At the LDA level, the (10-10) surface of ScGaN2 in R-3m (3.6 Å film) (remark: doubtful: it includes the strain energy of another functional's geometry) shows a specific surface energy of 2.09 J/m^2.
According to r2SCAN, a (100)-oriented surface of löllingite-type RuAs2 (film 5.5 angstroms in thickness) (remark: doubtful: it includes the strain energy of another functional's geometry) has a specific surface energy of 2.14 J/m^2.
According to PET-OMat-S (machine-learned potential), the (101) surface of CoIrSi4 in P4/mmm (9.6 Å film) has a specific surface energy of 1.09 J/m^2.
At the r2SCAN level, a (010)-oriented surface of TaW2Ge2Si4 in Cm (film 9.2 angstroms in thickness) (remark: doubtful: it includes the strain energy of another functional's geometry) shows a specific surface energy of 2.16 J/m^2.
According to MACE-MPA-0 (machine-learned potential), a (010)-oriented surface of TiWAl6 in C2/m (film 5.7 angstroms in thickness) has a specific surface energy of 1.84 J/m^2.
At the PBE+D3(BJ) level, a (11-20)-oriented surface of pilsenite (Bi4Te3) (film 8.9 angstroms in thickness) (remark: doubtful: it includes the strain energy of another functional's geometry) shows a specific surface energy of 0.59 J/m^2.
At the PBE level, the (11-20) surface of AgIn in P-6m2 (9.5 Å film) (remark: doubtful: it includes the strain energy of another functional's geometry) shows a specific surface energy of 0.37 J/m^2.
At the MACE-MPA-0 (machine-learned potential) level, the (10-10) surface of MgZnSe2 in P63mc (7.2 Å film) shows a specific surface energy of 0.38 J/m^2.